First-principles data

formula; symmetry; system; theory; remark; formation energy [eV]
rhombohedral Ba8Pd3Cu; R-3m, #166; neutral palladium interstitial, 24-atom supercell, referenced to the pure elements; DFT (r2SCAN); -; -1.04
monoclinic Sn2Si6C5Ge3; Pm, #6; neutral germanium-on-tin antisite defect (next to 2 C), 32-atom supercell, referenced to the pure elements; DFT-PBEsol; -; -1.02
hexagonal HfZr2N3; P-6m2, #187; neutral zirconium vacancy (site 3 of 3), 48-atom supercell, referenced to the pure elements; PET-OMAD-S (machine-learned potential); -; 4.76
monoclinic Cd2HgSe3; P2_1, #4; neutral selenium vacancy (site 2 of 3), 24-atom supercell, referenced to the pure elements; r²SCAN+D3(BJ)-ATM; doubtful: it includes the strain energy of another functional's geometry; 1.97